Simulation summary

When Ba2SnWO6 (R3) is calculated with r²SCANh, the mean atomic volume is 16.9 Å3/atom.
We ran r2SCAN on Co2Be (I4/mcm) and found that its mean atomic volume is 9.4 Å3/atom.